{"formula": "Ca4MgZnP2As2", "sg": "No. 8", "xc": "MACE-MPA-0 (machine-learned potential)", "transverse sound velocity vt of the polycrystalline aggregate [km s⁻¹]": 3.020, "Debye characteristic temperature from elastic data [K]": 347.0}
{"formula": "Y3ScP4", "sg": "No. 221", "xc": "PET-OMAD-S (machine-learned potential)", "transverse sound velocity vt of the polycrystalline aggregate [km s⁻¹]": 3.485, "Debye characteristic temperature from elastic data [K]": 416.9}
{"formula": "WN", "sg": "Pnma", "xc": "r2SCAN", "transverse sound velocity vt of the polycrystalline aggregate [km s⁻¹]": 3.672, "Debye characteristic temperature from elastic data [K]": 559.4}
{"formula": "PdPt2Sn4", "sg": "No. 8", "xc": "MACE-MPA-0 (machine-learned potential)", "transverse sound velocity vt of the polycrystalline aggregate [km s⁻¹]": 1.619, "Debye characteristic temperature from elastic data [K]": 195.9}
{"formula": "Mo3AlGa2Sb3", "sg": "No. 42", "xc": "MACE-MPA-0 (machine-learned potential)", "transverse sound velocity vt of the polycrystalline aggregate [km s⁻¹]": 3.078, "Debye characteristic temperature from elastic data [K]": 393.2}
{"formula": "Sr2ThCu2S5", "sg": "No. 12", "xc": "SG4", "transverse sound velocity vt of the polycrystalline aggregate [km s⁻¹]": 2.340, "Debye characteristic temperature from elastic data [K]": 279.4}
{"formula": "Rb2Sc2F4BrCl3", "sg": "No. 107", "xc": "PET-MAD-S 1.6 (machine-learned potential)", "transverse sound velocity vt of the polycrystalline aggregate [km s⁻¹]": 2.751, "Debye characteristic temperature from elastic data [K]": 317.1}
{"formula": "Pd9CdIn2", "sg": "No. 164", "xc": "PET-MAD-S 1.6 (machine-learned potential)", "transverse sound velocity vt of the polycrystalline aggregate [km s⁻¹]": 1.915, "Debye characteristic temperature from elastic data [K]": 255.1}
{"formula": "Cu2CdSiTeS3", "sg": "No. 8", "xc": "PBEsol", "transverse sound velocity vt of the polycrystalline aggregate [km s⁻¹]": 2.348, "Debye characteristic temperature from elastic data [K]": 286.4}
{"formula": "Al3As2Sb", "sg": "P63mc", "xc": "PBEsol", "transverse sound velocity vt of the polycrystalline aggregate [km s⁻¹]": 2.934, "Debye characteristic temperature from elastic data [K]": 333.4}
{"formula": "Hg2Cd4TeSSe4", "sg": "No. 8", "xc": "PET-OMat-S (machine-learned potential)", "transverse sound velocity vt of the polycrystalline aggregate [km s⁻¹]": 1.540, "Debye characteristic temperature from elastic data [K]": 164.9}
{"formula": "Na2H2ClF3", "sg": "No. 6", "xc": "PBEsol", "transverse sound velocity vt of the polycrystalline aggregate [km s⁻¹]": 1.904, "Debye characteristic temperature from elastic data [K]": 259.4}
{"formula": "BeAg2I3Br", "sg": "No. 8", "xc": "PET-OMAD-S (machine-learned potential)", "transverse sound velocity vt of the polycrystalline aggregate [km s⁻¹]": 1.052, "Debye characteristic temperature from elastic data [K]": 110.4}
{"formula": "Ta4Nb2MoW5", "sg": "No. 107", "xc": "PET-OMat-S (machine-learned potential)", "transverse sound velocity vt of the polycrystalline aggregate [km s⁻¹]": 1.990, "Debye characteristic temperature from elastic data [K]": 259.8}
{"formula": "Mg2ZnCd2O5", "sg": "No. 44", "xc": "MACE-MPA-0 (machine-learned potential)", "transverse sound velocity vt of the polycrystalline aggregate [km s⁻¹]": 2.510, "Debye characteristic temperature from elastic data [K]": 349.0}
{"formula": "Ag2ScGaSSe3", "sg": "No. 1", "xc": "PET-OMat-S (machine-learned potential)", "transverse sound velocity vt of the polycrystalline aggregate [km s⁻¹]": 1.561, "Debye characteristic temperature from elastic data [K]": 177.5}
{"formula": "ZnGePSb", "sg": "Cc", "xc": "PBEsol", "transverse sound velocity vt of the polycrystalline aggregate [km s⁻¹]": 2.721, "Debye characteristic temperature from elastic data [K]": 314.3}
{"formula": "Eu10MgCd", "sg": "No. 139", "xc": "PBEsol", "transverse sound velocity vt of the polycrystalline aggregate [km s⁻¹]": 1.467, "Debye characteristic temperature from elastic data [K]": 147.7}
{"formula": "Pt4I3Br5", "sg": "No. 1", "xc": "PBEsol", "transverse sound velocity vt of the polycrystalline aggregate [km s⁻¹]": 0.962, "Debye characteristic temperature from elastic data [K]": 102.8}
{"formula": "BaSrCa3Te5", "sg": "No. 8", "xc": "MACE-MPA-0 (machine-learned potential)", "transverse sound velocity vt of the polycrystalline aggregate [km s⁻¹]": 2.196, "Debye characteristic temperature from elastic data [K]": 219.1}
{"formula": "Ga3B2P5", "sg": "No. 44", "xc": "SevenNet-0 (machine-learned potential)", "transverse sound velocity vt of the polycrystalline aggregate [km s⁻¹]": 3.025, "Debye characteristic temperature from elastic data [K]": 395.0}
{"formula": "Ca3In2Ge", "sg": "No. 65", "xc": "PBEsol", "transverse sound velocity vt of the polycrystalline aggregate [km s⁻¹]": 2.315, "Debye characteristic temperature from elastic data [K]": 259.1}
{"formula": "Rh2Bi2SeS", "sg": "No. 4", "xc": "PET-OMat-S+D3(BJ) (machine-learned potential)", "transverse sound velocity vt of the polycrystalline aggregate [km s⁻¹]": 2.344, "Debye characteristic temperature from elastic data [K]": 286.6}
{"formula": "Cd4Se3O", "sg": "No. 215", "xc": "PBEsol", "transverse sound velocity vt of the polycrystalline aggregate [km s⁻¹]": 1.512, "Debye characteristic temperature from elastic data [K]": 174.8}